Simulation summary

Calculations on MoAg2 (Immm) with DFT-r2SCAN yield a formation energy of 0.7 eV per atom. With PET-OMat-S (machine-learned potential), we obtain for triclinic Al5YAs5Se (P1, #1) a formation energy of -0.4 eV per atom. With DFT (LDA), we obtain for orthorhombic Cd5S3Te2 (Imm2, #44) (remark: doubtful: it includes the strain energy of another functional's geometry) a formation energy of -0.5 eV per atom. Calculations on orthorhombic Al4GaY2Si (Amm2, #38) with vdW-DF-C09 (remark: doubtful: it includes the strain energy of another functional's geometry) yield a formation energy of -0.5 eV per atom. With BEEF-vdW, we obtain for tetragonal SnRu3Cr2 (P4/mmm, #123) (remark: doubtful: it includes the strain energy of another functional's geometry) a formation energy of 0.2 eV per atom. With DFT-HSE06, we obtain for NbCrPt14 (P-1) a formation energy of -0.3 eV per atom. With rev-vdW-DF2, we obtain for monoclinic GaBr2I (C2/m, #12) a formation energy of -0.9 eV per atom. Calculations on rhombohedral La5As4Bi (R-3m, #166) with SevenNet-l3i5 (machine-learned potential) yield a formation energy of -1.5 eV per atom. With DFT-HSE06, we obtain for cubic Sn4Ag3Co5Zr4 (P-43m, #215) (remark: doubtful: it includes the strain energy of another functional's geometry) a formation energy of -0.3 eV per atom. Calculations on tetragonal PdPt5V4 (P4/mmm, #123) with PET-MAD-S 1.6 (machine-learned potential) yield a formation energy of -0.5 eV per atom. Calculations on Cd2Pb3SnS6 (P3m1) with DFT-HSE06 (remark: doubtful: it includes the strain energy of another functional's geometry) yield a formation energy of -0.5 eV per atom. Calculations on tetragonal Tl5Ti4Sc (P4/mmm, #123) with DFT-r2SCAN (remark: doubtful: it includes the strain energy of another functional's geometry) yield a formation energy of 0.0 eV per atom. Calculations on rhombohedral UNaN4 (R-3m, #166) with MS-PBEl yield a formation energy of 0.6 eV per atom. Calculations on orthorhombic Zn2MgTe3 (Imm2, #44) with DFT-PBEsol yield a formation energy of -0.5 eV per atom. With DFT-r2SCAN, we obtain for orthorhombic iridium diboride (IrB2) (Pmmn, #59) a formation energy of -0.1 eV per atom. Calculations on orthorhombic FeRe5 (Cmmm, #65) with DFT-PBEsol yield a formation energy of 0.1 eV per atom. Calculations on trigonal Sn2CaS3 (P-3m1, #164) with DFT-PBEsol yield a formation energy of -1.0 eV per atom. With DFT-PBEsol, we obtain for trigonal Ga2In3BSb6 (P3m1, #156) a formation energy of 0.1 eV per atom. With DFT-PBEsol, we obtain for orthorhombic Ir2Ti4Si3Ge (Amm2, #38) a formation energy of -0.9 eV per atom. Calculations on Zn2SSe (I41/amd) with MACE-MPA-0 (machine-learned potential) yield a formation energy of -0.5 eV per atom. Calculations on rhombohedral Sn4Ir3 (R-3m, #166) with DFT-PBEsol yield a formation energy of -0.2 eV per atom. With DFT-PBEsol, we obtain for WMn2 (Fd-3m) a formation energy of -0.1 eV per atom. With MACE-MPA-0+D3(BJ) (machine-learned potential), we obtain for rhombohedral Zr3TiS6Se2 (R-3m, #166) a formation energy of -1.5 eV per atom. Calculations on monoclinic Fe2Mn2Ge2N (C2/m, #12) with MACE-MPA-0 (machine-learned potential) yield a formation energy of -0.1 eV per atom.